An interstitial chlorine atom in gallium titanium oxide (Ga4TiO8) (C2/m, monoclinic) was studied in r2SCAN, against HSE06's band edges, where its donor ionization energy equals 1.91 eV, its ionisation energy of the defect's deepest level with respect to the closer band edge equals 1.91 eV and its acceptor level position above Ev equals 2.35 eV.
Within RPBE, the (110) surface of Ni4B3 (C2/c) (no spin) is found to have a work function of 4.78 eV.